DFT results

crystal; symmetry; system; functional; remark; result
rhombohedral Pb2ZrTiO6; R3m; arsenic incorporated on the oxygen sublattice, Wyckoff site 9b, coordinated by 1 Zr, 1 Ti and 1 Pb at an average distance of 2.19 Å; r2SCAN; -; "distance from the As atom to its nearest neighbour, O (charge +7) 1.71 Å; displacement of the As atom from the lattice site (charge +7) 2.87 Å"
ferroelectric SrBi2Ta2O9; -; arsenic incorporated on the oxygen sublattice, at the 8b Wyckoff position with 1 Ta nearest neighbours, average distance 1.89 Å; DD-RSH-CAM; this charge state isn't settled; "distance from the As atom to its nearest neighbour, O (charge +7) 1.66 Å; displacement of the As atom from the lattice site (charge +7) 1.74 Å; distance from the As atom to its nearest neighbour, Ta (charge -1) 2.52 Å; displacement of the As atom from the lattice site (charge -1) 0.80 Å"